Simulation summary

OH-terminated amorphous HfO2 (6.7 OH nm⁻²), reaction [C6H5FN]* + HfCl4 → Cl* + [C6H5FN]HfCl3 at a full inhibitor layer of FC6H4NH2 (bound by FC6H4NH2 + OH* → C6H5NF* + H2O; 3.3 per nm²), 1.19 nm² cell, gas at 10 Pa | transition-state theory on rev-vdW-DF2//r2SCAN+rVV10 (remark: not checked against measurements; from a constrained structure, not a true saddle; one patch of a glass that a learned potential made; the constraint may raise the top; with estimated vibrations) | log10 of the rate constant from the adsorbed state in s⁻¹ at 250 °C: 6.8
clean (100)-oriented TiN surface, dicarbonyl(cyclopentadienyl)(ethyl)ruthenium adsorbed on a full inhibitor layer of aniline (bound by aniline → C6H6N* + ½ H2; 4.5 per nm²), 1.78 nm² cell | optB88-vdW//r2SCAN+rVV10 (remark: not checked against measurements) | energy change on adsorption of the intact molecule (negative if bound): -0.61 eV
SiOCH model surface of methylated a-SiO2 (2.8 Si-CH3/nm², 1.4 OH/nm²), reaction O-[C3H9Si]* + Si(NCO)4 → O-Si(NCO)3* + [C3H9Si]NCO at a full inhibitor layer of (dimethylamino)trimethylsilane (bound by SiMe3(NMe2) + H* → SiC3H9* + C2H7N; 0.7 per nm²), 1.45 nm² cell, gas at 10 Pa | transition-state theory on ωB97M-V//r2SCAN+rVV10 (remark: not checked against measurements; one patch of a glass that a learned potential made; the slab may have a lower form; with estimated vibrations) | log10 of the rate constant from the adsorbed state in s⁻¹ at 250 °C: -10.5
bare W(110), reaction HfCl4 → HfCl3* + Cl* at a full inhibitor layer of pinacolborane (bound by HBpin → BC6H12O2* + ½ H2; 2.7 per nm²), less one molecule per cell,, 1.48 nm² cell, gas at 10 Pa | transition-state theory on rev-vdW-DF2//r2SCAN+rVV10 (remark: not checked against measurements; the inhibitors move aside, over an unknown barrier; the product can fall back, so it assumes a further step that takes 1 s; with estimated vibrations) | base-10 logarithm of the per-site net rate in s⁻¹ at 150 °C, assuming no competing reactions: -2.3 | base-10 logarithm of the per-site net rate in s⁻¹ at 250 °C, assuming no competing reactions: -1.7 | base-10 logarithm of the per-site net rate in s⁻¹ at 350 °C, assuming no competing reactions: -1.4